Q: What does DFT (r2SCAN) give for SrHfN2 [P4/nmm]?
A: The formation energy per atom is -1.62 eV/atom.